- clean Mo(110), reaction MoF6 → MoF4* + F* + F* at a full inhibitor layer of butanal (bound by butanal → C4H7O* + ½ H2; 5.9 per nm²), 1.54 nm² surface unit cell: r2SCAN+rVV10 (remark: the inhibitors move aside, over an unknown barrier) Bader charge of the reacting F atom at the transition state -0.73 e